Computed values

Calculations on Al4ZnGa in P4/mmm with rev-vdW-DF2 (remark: doubtful) yield a density of states within about 0.2 eV of the Fermi level of 0.389 states/eV per atom. With PBEsol, we obtain for KLaTi2O6 (potassium lanthanum titanium oxide) in C2/m, No. 12 a theoretical band gap of 3.51 eV. With optB86b-vdW, we obtain for SnCdSeTe in Pmn2_1, No. 31 (in the unit cell of SnGeSeTe) a theoretical band gap of 0.70 eV. Calculations on K2CoF2Br2 in C2/m, No. 12 with PBEsol+SOC yield a largest spin moment on one atom of 2.538 μB and a largest orbital moment on one atom, in size of 0.191 μB. With PBEsol, we obtain for intermetallic Sc3Zn2Ga in P4/mmm, No. 123 a formation energy of -0.48 eV per atom. With r2SCAN, we obtain for LaY4LiS8 in I-4 a density of 4.251 g/cm³, a mean distance to the nearest neighbour of 2.738 Å, a lattice constant a of 8.378 Å, a lattice constant c of 8.437 Å, a mean distance from La to its 8 nearest neighbours of 2.949 Å and a mean distance from Y to its 8 nearest neighbours of 2.899 Å. With LDA, we obtain for Ir2Ni in P-3m1 (+2% uniaxial strain along [11-20]) a volume of 12.9 Å³ per atom. Calculations on 2H-SnS2 in P-3m1, No. 164 with vdW-DF-C09 yield a volume of 22.4 Å³ per atom. With evGW@r²SCAN, we obtain for ScAlN2 (scandium aluminum nitride) in P3m1, No. 156 (-0.75% axial strain in the [11-20] direction) a theoretical smallest direct gap of 5.130 eV. Calculations on SrPtSe6 (strontium platinum selenide) in P-1, No. 2 with r2SCAN yield a hole mass (harmonic mean over directions) of 0.721 m_e, a shear modulus (Hill average) of 9.20 GPa, a Young's modulus (Hill average) of 23.91 GPa, a Poisson's ratio (Hill average) of 0.299 and a longitudinal speed of sound in a polycrystal of 2.557 km/s. Calculations on HfRu3N4 (hafnium ruthenium nitride) in Pm-3m, No. 221 with PBEsol yield a volume of 10.1 Å³ per atom. Calculations on CaCrMnP2 (calcium chromium manganese phosphide) in I-4m2, No. 119 (-1.5% (100) biaxial strain) with PBEsol yield a net magnetic moment of 0.60 μB per atom.